DFT results

polar orthorhombic (Pca21) Hf0.5Zr0.5O2 with Y on 6.25% of the cation sites and compensating vacancies on 1.56% of the O sites, (111) film at +3% biaxial strain, one quasi-random Hf15Zr15Y2O63 cell, uniform polarization reversal with oxygen crossing the cation planes, through Pbcm; DFT (r2SCAN) (remark: not checked against measurements); polarization switching barrier: 181.5 meV per formula unit; relative energy of the reversed state (initial state = 0, dopants not redistributed): -5.1 meV per formula unit; ½ΔP on switching, c-axis component: 76.6 μC/cm²